1. SrThIr4 (space group F-43m): DFT-r2SCAN formation energy -0.6 eV/atom
2. Mg6VO8 (space group Fm-3m, No. 225): r²SCAN+U (remark: the magnetic order is undecided) maximum on-site magnetic moment 0.80 μB, saturation magnetisation μ_0M_s 0.08 T, energy of the lowest non-ferromagnetic order relative to the ferromagnetic state 0.0 meV per magnetic atom
3. orthorhombic triiron boride, (120) surface plane: DFT-r2SCAN work function φ 4.1 eV
4. Rb4OBr2 (space group I4/mmm, No. 139): r²SCAN+rVV10 formation energy -1.6 eV/atom
5. CrB4 (space group Pnnm): DFT-r2SCAN elastic shear modulus 280 GPa, Young's modulus 632 GPa
6. As2O5 (space group P212121): DFT-HSE06 computed smallest valence-to-conduction band separation at the same k-point 3.75 eV
7. rocksalt barium sulfide (space group Fm-3m, No. 225): DFT-HSE06 computed energy band gap 3.1 eV; vs experiment: band gap 3.78 eV
8. AgZn3GaS5 (space group P1): DFT-HSE06 computed energy band gap 2.9 eV